Simulation summary

* BiSiSe3 (R-3): r2SCAN+rVV10 mean Bader charge (Bi) 1.11 e, mean Bader charge (Si) 1.64 e, mean Bader charge (Se) -0.92 e
* ordered YSb$_{0.2}$P$_{0.8}$ (R-3m): r2SCAN meta-GGA (remark: metallic, and in good metals electrons carry most of the heat) electronic thermal conductivity by Wiedemann Franz at 300 K 21 W/(m K), bulk over shear modulus 1.50, longitudinal sound speed 5.80 km/s, transverse sound speed 3.44 km/s, mean sound speed 3.81 km/s, Debye temperature 392 K, minimum lattice thermal conductivity 0.84 W/(m K)
* Cu$_{2}$MgMn$_{3}$O$_{8}$ (P4$_{3}$32): r2SCAN+U shifted to the HSE06 gap refractive index at long wavelengths 3.65, electronic permittivity 13.3, refractive index at 589 nm 1.98, onset of direct absorption at 1 per μm 1.05 eV, computed onset above band gap 0.23 eV, onset of direct absorption at 10 per μm 1.20 eV
* BaAg$_{2}$GaSn (P4/nmm): r2SCAN meta-GGA electrons per atom (filled shells, Ga 4p) 2.7, band centre from the Fermi level (filled shells, Ga 4p) -2.20 eV, electrons per atom (filled shells, Sn 5s) 1.7, band centre from the Fermi level (filled shells, Sn 5s) -7.06 eV, electrons per atom (filled shells, Sn 5p) 3.1, band centre from the Fermi level (filled shells, Sn 5p) -2.46 eV